| compound | space group | theory | elastic tensor component C44 [GPa] | elastic tensor component C55 [GPa] | elastic tensor component C66 [GPa] | elastic tensor component C15 [GPa] | elastic tensor component C25 [GPa] | elastic tensor component C35 [GPa] |
|---|---|---|---|---|---|---|---|---|
| tin niobium oxide (SnNbO₄) | #8 | r2SCAN | 35.2 | 65.9 | 57.7 | -8.1 | -10.7 | -10.3 |